{"formula": "monoclinic gallia", "case": "complex formed by an interstitial Li atom and Ga-site Li, charge 0, spin 1/2, on the Ga site with 4 O at a mean 1.84 Å, about C1 symmetry, nucleus: Li with 3 O at 1.79 to 1.95 Å, 1 Li at 2.24 Å and 1 Ga at 2.49 Å, part of the defect, 3.14 Å from the atom with the most spin", "xc": "PBEsol on HSE06 geometries", "remark": "a lower, rearranged state exists; the sign means little, as η is near 1", "quadrupole coupling eQVzz/h of ⁷Li [MHz]": 0.32}